With PET-MAD-S 1.6+D3(BJ) (machine-learned potential), we obtain for ZrSn3Se7S (Cm) a volume of 25.7 Å³ per atom.